When Pd3SnO6 (Cmmm) is calculated with DFT (r2SCAN), the electrons per atom (filled shells, Pd 4d) is 8.3, the band centre from the Fermi level (filled shells, Pd 4d) is -3.42 eV, the electrons per atom (filled shells, Sn 5s) is 0.8, the band centre from the Fermi level (filled shells, Sn 5s) is -7.79 eV, the electrons per atom (filled shells, Sn 5p) is 0.9 and the band centre from the Fermi level (filled shells, Sn 5p) is -5.67 eV.

We ran r2SCAN+rVV10 on BaIrAuSb2 (P4/nmm) and found that its electrons per atom (filled shells, Ba 5p) is 6.0, its band centre from the Fermi level (filled shells, Ba 5p) is -13.36 eV, its electrons per atom (filled shells, Ir 5d) is 8.3, its band centre from the Fermi level (filled shells, Ir 5d) is -2.70 eV, its electrons per atom (filled shells, Au 5d) is 9.7 and its band centre from the Fermi level (filled shells, Au 5d) is -4.58 eV.